DFT results

LDA run on Mo3Se4 [R-3], B substituting for Se (3-fold site), 1 in 16 (remark: doubtful: it includes the strain energy of another functional's geometry) finished: substitution energy = 3.36 eV
r²SCAN run on Sc2PdCuAl4 [Amm2], niobium replacing scandium (next to 10 Al and 3 Cu), 1/8 substitution finished: substitution energy = 1.27 eV
AM05 run on Ag6SiSO8 [I41/amd], Na substituting for Ag (5-fold site), 1 in 12 (remark: doubtful: it includes the strain energy of another functional's geometry) finished: substitution energy = -2.65 eV
HSE06 run on Cu3Au-type Pt3Sn, antimony replacing tin, 1/8 substitution (remark: doubtful: it includes the strain energy of another functional's geometry) finished: substitution energy = 0.92 eV